formula, symmetry, system, method, mean nearest-neighbour distance [Å], mean Ga-site bond distance (CN = 5) [Å]
FeGa2, P4/mmm, on the lattice of FeSi2, DFT-PBE, 2.337, 2.364